Relaxed structures from a DFT study of Bi on As's site at the Ga core of the perfect 60° dislocation in GaAs (F-43m)

They can include metastable forms and reference structures, such as a clean host or a free molecule. Learned potentials proposed many of the starting structures, and made any amorphous part.

The defect in the dipole's cell (As287BiGa288), relaxed in r2SCAN:
576
Lattice="18.9511 -19.7375 -0.8986 22.6495 19.7375 0.508 0 0 16.0337" pbc="T T T"
As 24.827 -0.44 -0.229
As 23.017 -3.711 0.013
Ga 18.337 -2.885 -0.001
Ga 25.324 -2.875 0.015
Ga 23.181 -6.174 0.142
As 16.101 -3.758 0.086
As 20.646 -16.858 0.211
Ga 23.026 -16.025 0.207
As 23.19 -13.558 0.237
As 25.604 -10.276 0.231
Ga 20.928 -9.453 0.223
As 20.875 -6.993 0.164
As 27.957 -6.922 0.207
Ga 16.27 -6.197 0.224
As 30.336 -3.435 0.19
Ga 16.125 -16.032 0.269
As 16.277 -13.579 0.328
Ga 25.553 -12.767 0.252
Ga 18.581 -12.74 0.267
As 18.625 -10.285 0.268
Ga 27.949 -9.442 0.271
Ga 30.298 -5.992 0.273
Ga 14.073 -9.479 0.387
As 14.014 -7.058 0.392
Ga 11.647 -3.021 0.417
As 11.139 -0.646 0.382
As 11.79 -10.287 0.512
Ga 32.874 -2.736 0.495
Ga 9.478 -6.368 0.622
As 7.166 -7.048 0.726
As 9.472 -3.986 0.745
As 40.426 -0.434 0.665
As 33.501 -0.315 0.739
Ga 35.912 0.453 0.695
As 36.462 2.874 0.839
Ga 5.183 -2.842 0.877
Ga 1.198 0.445 1.049
Ga 32.14 3.972 1.009
Ga 34.446 7.046 0.962
As 5.712 -0.43 1.075
Ga 8.137 0.334 1.067
As 8.823 2.745 1.139
As 29.904 3.112 1.145
As 32.133 6.36 1.061
Ga 27.568 7.078 1.241
Ga 29.823 10.282 1.165
Ga 11.357 3.448 1.265
As 11.314 6 1.25
Ga 13.649 6.922 1.327
As 13.651 9.445 1.276
As 27.532 9.498 1.258
Ga 15.994 10.278 1.349
Ga 23.149 10.352 1.347
Ga 25.359 13.625 1.34
Ga 25.446 3.737 1.413
As 18.376 6.105 1.408
As 25.32 6.184 1.354
Ga 20.719 6.787 1.408
Bi 20.669 9.438 1.377
As 16.056 12.765 1.355
As 23.061 12.79 1.381
Ga 18.415 13.56 1.397
As 25.518 16.067 1.421
As 14.438 -0.559 1.542
As 16.232 2.807 1.462
As 23.214 2.848 1.504
Ga 18.53 3.649 1.492
As 18.619 16.026 1.459
Ga 20.995 16.867 1.467
Ga 16.667 0.365 1.669
Ga 23.623 0.412 1.732
As 21.365 -0.446 1.751
As 28.276 -0.357 1.774
As 19.521 -3.72 2.026
Ga 21.796 -2.885 1.987
As 26.606 -3.659 2.064
Ga 14.931 -2.939 2.073
Ga 28.949 -2.771 2.122
Ga 30.269 0.906 2.068
Ga 19.539 -16.021 2.223
Ga 22.04 -12.734 2.242
As 22.093 -10.269 2.23
Ga 24.422 -9.454 2.225
As 17.423 -7.015 2.229
As 24.389 -6.979 2.162
Ga 19.7 -6.173 2.16
Ga 26.716 -6.139 2.187
As 17.202 -16.88 2.26
As 19.711 -13.563 2.263
Ga 15.183 -12.727 2.347
As 29.112 -10.32 2.294
Ga 17.486 -9.46 2.277
As 31.472 -6.887 2.309
As 15.202 -10.294 2.376
Ga 12.872 -6.268 2.414
As 12.749 -3.857 2.401
Ga 10.645 -9.52 2.54
Ga 33.849 -6.119 2.458
As 34.012 -3.634 2.506
As 10.615 -7.123 2.599
Ga 36.449 -2.855 2.57
As 36.969 -0.425 2.686
Ga 39.353 0.425 2.678
Ga 6.081 -6.204 2.756
Ga 8.465 -3.093 2.793
Ga 32.571 0.734 2.788
As 6.162 -3.772 2.855
Ga 35.464 3.794 2.863
As 35.541 6.215 2.944
As 2.269 -0.41 3.049
As 33.173 3.089 2.981
As 9.05 -0.726 3.094
Ga 4.648 0.439 3.078
As 5.205 2.865 3.108
Ga 7.653 3.62 3.138
Ga 30.999 7.117 3.089
As 30.972 9.518 3.147
Ga 28.762 3.906 3.166
As 7.759 6.111 3.162
As 28.721 6.313 3.228
Ga 10.137 6.888 3.234
As 12.665 2.701 3.308
Ga 12.479 10.319 3.259
Ga 26.433 10.307 3.298
As 26.434 12.746 3.328
Ga 13.147 0.23 3.424
As 26.6 2.913 3.424
Ga 14.984 3.631 3.424
As 14.875 6.119 3.356
As 21.902 6.11 3.442
Ga 17.205 6.962 3.404
Ga 24.167 7.005 3.358
As 17.131 9.445 3.39
As 24.16 9.459 3.37
As 19.553 12.775 3.426
Ga 21.902 13.569 3.402
Ga 24.433 16.895 3.443
As 19.766 2.848 3.521
Ga 22.053 3.665 3.513
Ga 19.417 10.328 3.529
As 22.096 16.029 3.463
As 17.898 -0.453 3.722
Ga 20.158 0.403 3.714
Ga 27.044 0.496 3.726
As 24.826 -0.439 3.781
As 23.017 -3.711 4.021
Ga 18.337 -2.885 4.008
Ga 25.323 -2.874 4.023
As 16.101 -3.758 4.096
As 20.646 -16.857 4.22
Ga 23.026 -16.024 4.216
As 23.189 -13.558 4.245
As 25.604 -10.276 4.24
Ga 20.928 -9.453 4.231
As 20.875 -6.993 4.172
As 27.956 -6.922 4.215
Ga 16.27 -6.197 4.233
Ga 23.181 -6.174 4.15
As 30.336 -3.434 4.198
Ga 16.125 -16.032 4.277
As 16.278 -13.579 4.336
Ga 25.553 -12.767 4.261
Ga 18.581 -12.74 4.275
As 18.625 -10.285 4.276
Ga 27.949 -9.441 4.279
Ga 30.296 -5.992 4.282
Ga 14.073 -9.479 4.396
As 14.014 -7.059 4.4
Ga 11.648 -3.02 4.426
As 11.139 -0.645 4.392
As 11.79 -10.286 4.521
Ga 32.875 -2.735 4.504
Ga 9.48 -6.367 4.632
As 7.168 -7.047 4.736
As 40.425 -0.43 4.675
As 33.504 -0.315 4.747
Ga 35.914 0.452 4.702
As 9.474 -3.985 4.755
As 36.463 2.874 4.846
Ga 5.171 -2.855 4.885
Ga 32.14 3.972 5.017
Ga 34.447 7.047 4.97
As 5.708 -0.439 5.083
Ga 8.133 0.33 5.075
Ga 1.197 0.446 5.059
As 8.821 2.742 5.148
As 32.134 6.36 5.07
As 29.904 3.112 5.152
Ga 29.836 10.283 5.18
Ga 11.355 3.446 5.274
As 11.311 5.998 5.259
Ga 13.645 6.92 5.337
Ga 27.568 7.075 5.252
As 13.628 9.443 5.294
As 27.551 9.495 5.282
Ga 25.337 13.591 5.348
Ga 25.449 3.742 5.423
As 18.402 6.148 5.42
As 25.317 6.188 5.363
Ga 20.705 6.978 5.415
As 20.669 9.445 5.43
Ga 15.962 10.272 5.377
Ga 22.976 10.288 5.36
As 23.03 12.742 5.393
As 16.055 12.764 5.369
Ga 18.409 13.594 5.425
As 25.504 16.043 5.43
As 16.252 2.832 5.471
As 23.223 2.839 5.528
Ga 18.556 3.68 5.499
As 18.612 16.05 5.479
Ga 20.994 16.872 5.478
As 14.447 -0.546 5.551
Ga 16.675 0.383 5.678
Ga 23.627 0.405 5.749
As 21.366 -0.446 5.76
As 28.276 -0.358 5.782
As 19.521 -3.719 6.035
Ga 21.796 -2.885 5.996
As 26.605 -3.659 6.072
Ga 14.935 -2.93 6.081
Ga 28.948 -2.771 6.13
Ga 30.27 0.906 6.075
Ga 19.538 -16.02 6.232
As 22.091 -10.269 6.238
Ga 24.42 -9.454 6.233
As 17.423 -7.014 6.237
As 24.388 -6.978 6.17
Ga 19.7 -6.173 6.169
Ga 26.714 -6.139 6.195
As 17.201 -16.878 6.269
As 19.71 -13.562 6.272
Ga 22.04 -12.734 6.25
As 29.105 -10.321 6.306
Ga 17.487 -9.459 6.285
As 31.469 -6.886 6.318
Ga 15.184 -12.727 6.355
As 15.204 -10.293 6.384
Ga 12.875 -6.264 6.423
As 12.753 -3.852 6.41
Ga 33.846 -6.117 6.466
As 34.009 -3.631 6.517
Ga 10.651 -9.519 6.551
As 10.618 -7.121 6.608
Ga 36.442 -2.842 6.587
As 36.965 -0.416 6.701
Ga 39.351 0.428 6.689
Ga 6.077 -6.206 6.764
Ga 8.462 -3.094 6.801
Ga 32.571 0.734 6.793
As 6.16 -3.775 6.864
Ga 35.464 3.796 6.869
As 33.175 3.088 6.988
As 35.542 6.217 6.952
As 9.048 -0.727 7.102
As 2.269 -0.414 7.056
Ga 4.648 0.437 7.085
As 5.204 2.863 7.116
Ga 7.652 3.618 7.146
Ga 31.001 7.117 7.098
Ga 28.765 3.903 7.176
As 7.757 6.11 7.171
As 28.723 6.31 7.238
Ga 10.135 6.887 7.243
As 30.979 9.518 7.161
As 12.668 2.703 7.316
Ga 12.468 10.32 7.274
Ga 26.4 10.307 7.288
As 26.428 12.743 7.337
Ga 13.148 0.233 7.433
As 26.602 2.914 7.433
Ga 14.988 3.635 7.431
As 14.876 6.122 7.364
As 21.885 6.158 7.422
Ga 17.203 6.969 7.409
Ga 24.163 7.008 7.37
As 17.173 9.447 7.373
As 24.117 9.458 7.356
Ga 19.505 10.267 7.413
As 19.566 12.736 7.41
Ga 21.897 13.568 7.406
Ga 24.432 16.891 7.449
As 19.767 2.856 7.53
Ga 22.041 3.7 7.503
As 22.095 16.026 7.47
As 17.901 -0.447 7.73
Ga 20.161 0.408 7.722
Ga 27.046 0.497 7.734
As 24.829 -0.441 7.794
As 23.017 -3.711 8.03
Ga 18.339 -2.881 8.016
Ga 25.324 -2.876 8.034
As 16.103 -3.754 8.103
As 20.645 -16.859 8.228
Ga 23.025 -16.026 8.224
As 25.598 -10.277 8.248
Ga 20.928 -9.452 8.24
As 20.875 -6.992 8.181
As 27.954 -6.923 8.223
Ga 16.272 -6.194 8.241
Ga 23.181 -6.174 8.159
As 30.333 -3.433 8.206
Ga 16.125 -16.03 8.286
As 16.278 -13.577 8.345
As 23.188 -13.559 8.254
Ga 25.551 -12.768 8.269
Ga 18.582 -12.738 8.284
As 18.625 -10.284 8.285
Ga 27.94 -9.442 8.288
Ga 30.293 -5.99 8.289
Ga 14.078 -9.478 8.404
As 14.016 -7.057 8.408
Ga 11.647 -3.019 8.434
As 11.139 -0.644 8.399
As 11.796 -10.287 8.53
Ga 32.869 -2.733 8.512
Ga 9.478 -6.368 8.639
As 7.165 -7.048 8.743
As 40.425 -0.432 8.682
Ga 35.907 0.464 8.712
As 9.473 -3.986 8.763
As 33.498 -0.312 8.756
Ga 5.17 -2.856 8.894
As 36.461 2.881 8.856
Ga 32.143 3.97 9.025
Ga 34.449 7.046 8.979
As 5.707 -0.44 9.091
Ga 8.133 0.33 9.084
Ga 1.197 0.444 9.065
As 32.136 6.358 9.078
As 8.822 2.742 9.155
As 29.908 3.109 9.161
Ga 29.82 10.282 9.182
Ga 11.357 3.448 9.281
As 11.312 6 9.267
Ga 13.647 6.923 9.343
Ga 27.565 7.076 9.258
As 13.648 9.446 9.292
As 27.528 9.496 9.275
Ga 25.448 3.743 9.43
As 18.405 6.153 9.425
As 25.316 6.188 9.37
Ga 20.712 6.98 9.421
As 20.674 9.443 9.394
Ga 15.993 10.273 9.366
Ga 22.978 10.283 9.368
As 23.027 12.74 9.398
As 16.059 12.764 9.372
Ga 18.419 13.566 9.415
Ga 25.332 13.59 9.358
As 25.503 16.042 9.438
As 16.253 2.834 9.479
As 23.214 2.857 9.521
Ga 18.555 3.686 9.509
As 18.616 16.031 9.476
Ga 20.993 16.869 9.484
As 14.448 -0.544 9.559
Ga 16.677 0.386 9.686
Ga 23.622 0.418 9.75
As 21.366 -0.443 9.768
As 28.277 -0.358 9.791
As 19.522 -3.717 10.043
Ga 21.797 -2.884 10.004
As 26.607 -3.662 10.08
Ga 14.936 -2.929 10.089
Ga 28.949 -2.771 10.14
Ga 30.271 0.904 10.086
Ga 19.538 -16.02 10.239
As 22.092 -10.269 10.247
Ga 24.42 -9.455 10.243
As 17.424 -7.013 10.246
As 24.388 -6.979 10.179
Ga 19.701 -6.171 10.177
Ga 26.715 -6.141 10.204
As 17.201 -16.878 10.277
As 19.71 -13.562 10.28
Ga 22.04 -12.734 10.259
As 29.105 -10.32 10.307
Ga 17.488 -9.458 10.295
As 31.469 -6.885 10.322
Ga 15.184 -12.726 10.364
As 15.204 -10.293 10.394
Ga 12.875 -6.264 10.43
As 12.753 -3.851 10.417
Ga 33.846 -6.116 10.468
As 34.009 -3.631 10.52
Ga 10.65 -9.518 10.554
As 10.618 -7.121 10.615
Ga 36.443 -2.842 10.579
As 36.966 -0.416 10.7
Ga 39.351 0.428 10.693
Ga 6.077 -6.206 10.771
Ga 8.462 -3.094 10.809
Ga 32.572 0.735 10.807
As 6.16 -3.775 10.873
Ga 35.464 3.796 10.882
As 33.174 3.089 11
As 35.542 6.217 10.963
As 9.048 -0.727 11.11
As 2.269 -0.414 11.064
Ga 4.648 0.437 11.093
As 5.204 2.864 11.124
Ga 31.001 7.116 11.105
Ga 7.652 3.619 11.154
Ga 28.765 3.904 11.181
As 7.757 6.11 11.178
As 28.722 6.31 11.242
Ga 10.135 6.887 11.249
As 30.979 9.517 11.157
As 12.668 2.704 11.324
Ga 12.468 10.32 11.268
Ga 26.4 10.307 11.294
As 26.428 12.743 11.345
Ga 13.148 0.234 11.44
As 26.602 2.913 11.439
Ga 14.988 3.636 11.44
As 14.876 6.123 11.371
As 21.885 6.157 11.43
Ga 17.203 6.97 11.413
Ga 24.163 7.008 11.379
As 17.172 9.448 11.376
As 24.117 9.457 11.366
Ga 19.505 10.268 11.374
As 19.566 12.736 11.414
Ga 21.897 13.568 11.41
As 19.767 2.856 11.538
Ga 22.042 3.699 11.507
As 22.095 16.026 11.477
Ga 24.432 16.891 11.457
As 17.901 -0.447 11.738
Ga 20.161 0.408 11.731
Ga 27.045 0.496 11.742
As 24.829 -0.444 11.792
As 23.018 -3.712 12.038
Ga 18.338 -2.881 12.025
Ga 25.324 -2.877 12.038
As 16.103 -3.754 12.112
As 20.646 -16.857 12.235
Ga 23.026 -16.024 12.232
Ga 20.928 -9.453 12.249
As 20.875 -6.993 12.189
As 27.957 -6.923 12.232
Ga 16.271 -6.194 12.25
Ga 23.181 -6.174 12.168
As 30.336 -3.435 12.215
Ga 16.125 -16.032 12.295
As 23.189 -13.558 12.262
Ga 25.553 -12.767 12.277
Ga 18.582 -12.74 12.292
As 18.625 -10.285 12.294
As 25.604 -10.276 12.257
Ga 27.949 -9.442 12.296
Ga 30.297 -5.992 12.298
As 16.278 -13.579 12.354
Ga 14.074 -9.478 12.413
As 14.015 -7.057 12.417
Ga 11.648 -3.018 12.442
As 11.139 -0.644 12.406
As 11.79 -10.285 12.538
Ga 32.875 -2.735 12.52
Ga 9.48 -6.367 12.646
As 7.168 -7.048 12.75
As 40.425 -0.429 12.689
Ga 35.914 0.452 12.721
As 9.474 -3.985 12.77
As 33.505 -0.315 12.765
Ga 5.171 -2.855 12.902
As 36.463 2.874 12.865
Ga 32.14 3.972 13.035
Ga 34.447 7.048 12.988
As 5.707 -0.439 13.099
Ga 8.133 0.33 13.092
Ga 1.197 0.447 13.072
As 32.134 6.361 13.087
As 8.821 2.742 13.163
As 29.904 3.111 13.169
Ga 29.836 10.283 13.182
Ga 11.354 3.447 13.289
As 11.311 5.999 13.274
Ga 13.645 6.92 13.35
Ga 27.567 7.073 13.264
As 13.628 9.443 13.289
As 27.55 9.493 13.268
Ga 25.448 3.74 13.436
As 18.402 6.148 13.43
As 25.317 6.187 13.378
Ga 20.706 6.978 13.427
As 20.668 9.445 13.358
Ga 15.961 10.273 13.354
Ga 22.976 10.288 13.376
As 23.03 12.743 13.403
As 16.055 12.765 13.374
Ga 18.409 13.594 13.405
Ga 25.337 13.591 13.367
As 25.503 16.043 13.446
As 16.252 2.832 13.488
As 23.222 2.835 13.513
Ga 18.556 3.681 13.518
As 18.612 16.05 13.474
Ga 20.994 16.873 13.49
As 14.447 -0.546 13.567
Ga 16.675 0.383 13.694
As 21.365 -0.447 13.776
As 28.277 -0.358 13.798
Ga 23.627 0.402 13.752
Ga 21.796 -2.886 14.012
As 19.521 -3.72 14.051
As 26.606 -3.66 14.089
Ga 14.935 -2.931 14.098
Ga 28.949 -2.772 14.147
Ga 30.271 0.905 14.093
Ga 19.539 -16.021 14.249
As 24.389 -6.979 14.188
Ga 19.7 -6.174 14.185
Ga 26.716 -6.14 14.212
As 17.202 -16.88 14.286
As 19.711 -13.563 14.289
Ga 22.04 -12.734 14.267
As 22.093 -10.269 14.255
As 29.113 -10.32 14.32
Ga 17.486 -9.46 14.302
Ga 24.422 -9.455 14.251
As 17.423 -7.015 14.254
As 31.472 -6.887 14.333
Ga 15.183 -12.727 14.372
As 15.202 -10.294 14.402
Ga 12.874 -6.264 14.439
As 12.752 -3.852 14.425
Ga 33.849 -6.119 14.476
As 34.012 -3.634 14.531
Ga 10.645 -9.518 14.565
As 10.617 -7.121 14.624
Ga 36.448 -2.854 14.596
As 36.969 -0.425 14.714
Ga 39.352 0.425 14.704
Ga 6.081 -6.204 14.778
Ga 8.464 -3.093 14.816
Ga 32.572 0.733 14.812
As 6.162 -3.773 14.881
Ga 35.464 3.794 14.889
As 33.174 3.088 15.007
As 35.541 6.215 14.97
As 9.048 -0.726 15.119
As 2.269 -0.41 15.07
Ga 4.648 0.439 15.101
As 5.205 2.866 15.132
Ga 30.999 7.118 15.114
Ga 7.653 3.62 15.162
Ga 28.762 3.904 15.191
As 7.759 6.111 15.187
As 30.972 9.519 15.171
As 12.664 2.701 15.331
As 28.721 6.311 15.252
Ga 10.137 6.888 15.259
As 24.162 9.458 15.348
Ga 12.48 10.319 15.284
Ga 19.414 10.324 15.258
Ga 26.434 10.307 15.283
Ga 13.146 0.23 15.447
As 26.599 2.912 15.448
Ga 14.983 3.63 15.447
As 14.874 6.119 15.379
As 21.9 6.11 15.412
Ga 17.203 6.961 15.418
Ga 24.166 7.003 15.391
As 17.126 9.445 15.358
As 26.435 12.745 15.353
As 19.553 12.771 15.398
Ga 21.902 13.568 15.414
As 19.766 2.848 15.547
Ga 22.054 3.665 15.498
As 22.095 16.028 15.484
Ga 24.432 16.895 15.464
As 17.898 -0.453 15.746
Ga 20.158 0.403 15.738
Ga 27.045 0.496 15.75
